[PBEsol+SOC] UCo2Ni2Sn [Imm2], 1 + 1 superlattice: near-Fermi-level density of states (DOS, window half-width ≈ 0.4 eV) = 1.417 states/eV per atom
[BEEF-vdW] hexagonal Al1 Mg1 Pt1 [P63/mmc]: near-Fermi-level density of states (DOS, window half-width ≈ 0.4 eV) = 0.311 states/eV per atom
[hybrid DFT (HSE06)] orthorhombic B4 W1 [Immm]: near-Fermi-level density of states (DOS, window half-width ≈ 0.4 eV) = 0.069 states/eV per atom
[SCAN+rVV10] tetragonal Cu2 Mg1 Se4 Sn1 [P-42m]: near-Fermi-level density of states (DOS, window half-width ≈ 0.4 eV) = 0.233 states/eV per atom
[hybrid DFT (HSE06)] rhombohedral As1 Bi1 Sc2 [R-3m]: near-Fermi-level density of states (DOS, window half-width ≈ 0.4 eV) = 0.160 states/eV per atom
[DFT (PBEsol)] tetragonal Hf2 Rh3 [I4/mmm]: near-Fermi-level density of states (DOS, window half-width ≈ 0.4 eV) = 0.619 states/eV per atom
[DFT (LDA)] trigonal Bi2 Cs3 K2 Rb1 [P3m1]: near-Fermi-level density of states (DOS, window half-width ≈ 0.4 eV) = 0.872 states/eV per atom
[optB88-vdW] trigonal Al2 Nb1 Pd4 Ti1 [P-3m1], 2:2 superlattice: near-Fermi-level density of states (DOS, window half-width ≈ 0.4 eV) = 0.670 states/eV per atom